Calculated properties

formula  space group  theory  remark  result  measured
cubic perovskite strontium germanate  -  r2SCAN meta-GGA  -  volumetric mass density 6.27 g/cm³  SrGeO3 (triclinic, P-1): density 4.47 g/cm³ (direct density measurement)
Al2 Mg2 N4 Sr1  Cm  r2SCAN meta-GGA  -  net magnetization 0.0 μB per atom  -
Al4 Cs1 K1 Mn1 O9  Cmcm  r2SCAN+U  -  volumetric mass density 4.13 g/cm³; E_compound − E_competing phases 32 meV atom⁻¹  -
BaRuH8  I-4m2  r2SCAN meta-GGA  -  partial charge on hydrogen from Bader analysis -0.26 e  -
Cs2 F6 K1 La1  I4/m  r2SCAN meta-GGA  -  volumetric mass density 4.11 g/cm³; E_compound − E_competing phases 21 meV atom⁻¹; E_coh per atom 4.68 eV per atom  -
Al2 Li14 Si3  R-3m  GGA-PBE  -  volume 15 Å³/atom  -
T′-lanthanum cuprate  -  r2SCAN meta-GGA  the magnetic order is undecided  net magnetization 0.0 μB per atom  -
Ni1 O6 Ru1 Sr1  P312  r2SCAN+U  -  volumetric mass density 4.90 g/cm³; E_compound − E_competing phases 72 meV atom⁻¹  -
Ac6 I10 Ru1  P-1  r2SCAN+rVV10  -  formation energy from the elements -1.5 eV per atom  -
K3FeTe2O9  P63/mmc  r2SCAN meta-GGA  -  computed energy band gap 1.9 eV  -
BaAgBi  P63/mmc  HSE06 hybrid DFT  -  net magnetization 0.0 μB per atom  -
pyrite-type tin dioxide  Pa-3  r2SCAN+rVV10  -  net magnetization 0.0 μB per atom  -